DFT results

Calculations on Co on Si's site in diamond cubic Si (space group Fd-3m) (charge -1, spin 1, about Cs symmetry, nucleus: Si with 4 Si at 2.33 to 2.36 Å, 3.89 Å from the atom with the most spin, mean of 4 alike) with PBEsol on HSE06 geometries yield a net spin on the atom (in its Voronoi cell) of 0.027 electrons.